Simulation summary

## bare GaN(10-10), recoil ejection of Ga from the surface, kick along the outward normal to the Ga atom, which has 3 Ga-N bonds to the surface and lies 0.26 Å below the highest atom, 0.99 nm² cell at 0 K, one trajectory after a recoil of 10.3 eV
r²SCAN molecular dynamics results
atomic-sphere magnetic moment of the Ga at t = 98.93 fs: 0.02 μB
atomic-sphere magnetic moment of the Ga at t = 121.38 fs: 0.05 μB
atomic-sphere magnetic moment of the Ga at t = 146.64 fs: 0.12 μB